1. yttrium zinc nickel selenide Y2ZnNiSe5 in P1: r²SCAN+rVV10 net magnetization 0.00 μB/atom